{"formula": "HgCd2Te3", "sg": "I-4m2", "xc": "HSE06", "calculated Eg [eV]": 0.85}
{"formula": "BaPbTiSnO6", "sg": "P4/nmm", "xc": "TPSS", "remark": "doubtful: it includes the strain energy of another functional's geometry", "energy per atom referenced to the F-43m atomic arrangement [meV per atom]": 1.169}